formula, system, method, remark, quadrupole coupling C_Q of ¹⁷O [MHz]
amorphous InGaZnO4, "O atom (bonded to 1 In and 3 Zn; to 1 In and 2 Zn without the defect; 2.60 Å from the defect) at interstitial H (charge -1; as H on metal; nearest metals Zn at 1.8 Å, Ga at 1.8 Å, In at 2.1 Å, In at 2.7 Å and Zn at 3.1 Å)", LAK on r2SCAN geometries, such values missed their lab check; a learned potential made the glass; usually not the lowest form at this charge, -3.31